Computed values

Calculations on cyclo[C(CH2CH2)CHCHCHCH]_ad + O_ad → cyclo[C(CH2CH)CHCHCHCH]_ad + OH_ad on the (100) surface of Ir with rev-vdW-DF2 yield a C-H bond length in the transition state (breaking bond) of 1.41 Å, a H-O bond length in the transition state (forming bond) of 1.24 Å, an imaginary frequency of the transition state (magnitude, rigid slab) of 1493 cm⁻¹, a net charge on the adsorbate at the saddle point (Bader partitioning) of -0.92 e and an E_ZPE(TS) − E_ZPE(IS) of -0.19 eV.